Simulation summary

Formula  Case  Theory  Remark  ΔΦ<sub>Bn</sub> (top interface, vs. stoichiometric interface) [eV]
a shorted capacitor of polar (Pca21) Hf0.5Zr0.5O2 (111) between Ir(111) electrodes  6 cation planes thick, ordered alloy, fcc Ir strained to fit the film, abrupt single-domain model, polarization counted from cubic fluorite, with 1/2 O removed for each outermost cation at its top interface, polarized away from the top interface  LDA on r2SCAN+rVV10 geometries  not checked against measurements  -0.15